First-principles data

When the reaction HBr(g) → HBr(surface, split or whole) on HBr-adsorbed rutile SnO2(110) (surface density 1.6 HBr nm⁻², no preadsorbed species) (simulation cell with a 1.29 nm² cross-section parallel to the surface) is calculated with r2SCAN+rVV10 (remark: not checked against measurements; sensitive to the slab's thickness), the integral reaction energy at this coverage, averaged from zero coverage is -2.65 eV and the mean differential reaction energy over the coverage step from 0.8 per nm² to this coverage is -2.69 eV. When the reaction HF(g) → F(surface) + 1/2 H2(g) on initially clean ZrN(100) after adsorption of 28.6 F atoms per nm² (simulation cell with a 0.84 nm² cross-section parallel to the surface) is calculated with r2SCAN+rVV10 (remark: not checked against measurements; a rebuilt layer, which a real surface needn't reach; its electronic state is in doubt; the slab may be too thin), the integral reaction energy at this coverage, averaged from zero coverage is -1.52 eV. We ran r2SCAN+rVV10 on the reaction 1/2 F2(g) → F(surface) on F adsorbed on clean W(100), coverage 5.0 nm⁻² (simulation cell with a 0.80 nm² cross-section parallel to the surface) (remark: this method missed its lab check; r2SCAN+rVV10's magnetism here may be an artefact) and found that its integral reaction energy at this coverage, averaged from zero coverage is -4.79 eV and its mean differential reaction energy over the coverage step from 2.5 per nm² to this coverage is -4.79 eV. We ran rev-vdW-DF2//r2SCAN+rVV10 on the reaction 1/2 O2(g) → O(surface) on O-covered cubic TaN(100) at a coverage of 7.8 O atoms/nm², starting from the clean surface (simulation cell with a 0.77 nm² cross-section parallel to the surface) (remark: not checked against measurements; a rebuilt layer, which a real surface needn't reach; r2SCAN+rVV10's magnetism here may be an artefact; the starting surface has a lower form) and found that its integral reaction energy at this coverage, averaged from zero coverage is -4.13 eV and its mean differential reaction energy over the coverage step from 5.2 per nm² to this coverage is -4.45 eV. We ran HSE06//r2SCAN+rVV10 on the reaction 1/2 I2(g) → I(surface) on initially clean InP(110) after adsorption of 5.4 I atoms per nm² (simulation cell with a 1.47 nm² cross-section parallel to the surface) (remark: r2SCAN+rVV10 missed its lab check on metals; a rebuilt layer, which a real surface needn't reach) and found that its integral reaction energy at this coverage, averaged from zero coverage is -1.11 eV and its mean differential reaction energy over the coverage step from 4.1 per nm² to this coverage is -0.87 eV. We ran HSE06//r2SCAN+rVV10 on the reaction HF(g) → F(surface) + 1/2 H2(g) on initially clean GaAs(110) after adsorption of 4.4 F atoms per nm² (simulation cell with a 1.35 nm² cross-section parallel to the surface) (remark: r2SCAN+rVV10 missed its lab check on metals; a rebuilt layer, which a real surface needn't reach) and found that its integral reaction energy at this coverage, averaged from zero coverage is -0.45 eV. When the reaction N(surface) + 3 HF(g) → 3 F(surface) + NH3(g) on F-modified AlN(0001) surface (3 F per 4 top Al) after exchanging 2.0 N per nm² for 3 F each (simulation cell with a 1.00 nm² cross-section parallel to the surface) is calculated with rev-vdW-DF2//r2SCAN+rVV10 (remark: not checked against measurements; a rebuilt layer, which a real surface needn't reach; the polar slab has an unscreened field), the integral reaction energy at this coverage, averaged from zero coverage is -4.10 eV and the mean differential reaction energy over the coverage step from 1.0 per nm² to this coverage is -4.29 eV. We ran RPBE//r2SCAN+rVV10 on the reaction HF(g) → HF(surface, split or whole) on GaN(10-10), with one NH2 on each top Ga and one H on each top N, after adsorbing 8.1 HF per nm² (0.99 nm² cell) (remark: not checked against measurements) and found that its integral reaction energy at this coverage, averaged from zero coverage is -0.93 eV and its mean differential reaction energy over the coverage step from 6.1 per nm² to this coverage is -0.77 eV. We ran RPBE//r2SCAN+rVV10 on the reaction 1/2 Br2(g) → Br(surface) on asymmetric-dimer Si0.5Ge0.5(100)-p(2×2) dosed from the pristine state to 9.8 adsorbed Br per nm² (simulation cell with a 1.23 nm² cross-section parallel to the surface) (remark: r2SCAN+rVV10 missed its lab check on metals; a rebuilt layer, which a real surface needn't reach; one random arrangement of the alloy) and found that its integral reaction energy at this coverage, averaged from zero coverage is -1.28 eV and its mean differential reaction energy over the coverage step from 8.2 per nm² to this coverage is -0.85 eV. When the reaction H2O(g) → O(surface) + H2(g) on O adsorbed on clean Ag(111), coverage 3.5 nm⁻² (simulation cell with a 0.86 nm² cross-section parallel to the surface) is calculated with r2SCAN+rVV10 (remark: this method missed its lab check), the integral reaction energy at this coverage, averaged from zero coverage is 1.88 eV. We ran r2SCAN+rVV10 on the reaction 1/2 Cl2(g) → Cl(surface) on restructured bare (0001) surface of β-Si3N4 following adsorption of 12.0 chlorine atoms per square nanometer (simulation cell with a 1.50 nm² cross-section parallel to the surface) (remark: not checked against measurements; a rebuilt layer, which a real surface needn't reach; its edge-sharing tetrahedra may be unusually reactive) and found that its integral reaction energy at this coverage, averaged from zero coverage is -1.57 eV and its mean differential reaction energy over the coverage step from 9.3 per nm² to this coverage is -0.87 eV. We ran HSE06//r2SCAN+rVV10 on the reaction HBr(g) → HBr(surface, split or whole) on originally adsorbate-free (001) facet of anatase TiO2 after an uptake of 5.5 HBr per nm² (simulation cell with a 1.28 nm² cross-section parallel to the surface) (remark: not checked against measurements; a rebuilt layer, which a real surface needn't reach; the starting surface has a lower form) and found that its integral reaction energy at this coverage, averaged from zero coverage is -1.25 eV and its mean differential reaction energy over the coverage step from 3.1 per nm² to this coverage is -0.55 eV.